Calculated properties

As measured, Bi12GeO20 (I23) has a refractive index of 2.5476 (sillenite, single crystal, at 632.8 nm). At the r2SCAN with independent particles and HSE06's gap, at 589 nm level, Bi12GeO20 (space group I23) (on the r2SCAN structure) shows an optical refractive index of 2.42 and a birefringence of 0.000.